Simulation summary

r²SCAN+rVV10 predicts that triclinic Ge5Si3S16(001) (#1) has a surface energy γ of 0.14 J/m^2. GGA-PBEsol predicts that GeAs (Fm-3m) has a cell volume per atom of 19.1 Å³ per atom. HSEsol predicts that orthorhombic Ag2SiTe2Se (#36) has a heat of formation of -0.19 eV atom⁻¹. GGA-PBEsol predicts that orthorhombic ScHf2N3 (#71) has a G of 185 GPa and a Young's modulus of elasticity of 449 GPa. r²SCAN gives rhombohedral CaGa2N2(10-14) (#166) a surface energy γ of 0.84 J/m^2. r²SCAN+rVV10 predicts that rhombohedral Zr7I6Br8 (#146) (temperature: 300) has a lattice contribution to the thermal conductivity at 300 K, maximized over direction (Boltzmann equation, r2SCAN functional) of 10.31 W/m·K, a directionally averaged lattice thermal conductivity κ_l at 300 K for a monoisotopic composition (Peierls–Boltzmann equation, r2SCAN) of 7.29 W/m·K, a relative weight of four-phonon processes in the scattering of heat-conducting phonons at 300 K (r2SCAN Boltzmann transport) of 3.2 %, a phonon mean free path at 50% cumulative lattice thermal conductivity at 300 K (BTE, r2SCAN) of 94.8 nm, an a-axis lattice thermal conductivity at 300 K (r2SCAN, phonon BTE) of 10.31 W/m·K and a phonon thermal conductivity along b at 300 K from r²SCAN Boltzmann transport calculations of 10.31 W/m·K. r²SCAN+rVV10 gives monoclinic Al2GeSe4 (#5) a G of 14 GPa and a Young's modulus of elasticity of 38 GPa. r²SCAN+rVV10 predicts that ZnGeTe2 (P3m1) has a compression modulus of 44 GPa. r²SCAN predicts that rhombohedral SrPbLa2Ni2Ru2O12 (#146) has a maximum atomic magnetic moment μ_max of 1.60 μB, a saturation magnetic polarisation J_s of 0.00 T and an energy advantage of parallel spin alignment over the best alternative arrangement of -22 meV per magnetic atom. r²SCAN+rVV10 predicts that Sc2Cd2O (P4/nmm) has a heat of formation of -1.44 eV atom⁻¹. r²SCAN predicts that CaHf3C2N2 (R-3m) has a density of 10.22 g/cc, a formation energy with respect to competing phases of 10 meV/atom, an atomisation energy per atom of 7.19 eV atom⁻¹ and a density of states at the Fermi energy of 0.07 per eV per atom. HSE06 predicts that monoclinic Tl3Sc3Te2Se4 (#12) has a calculated smallest direct gap of 1.33 eV.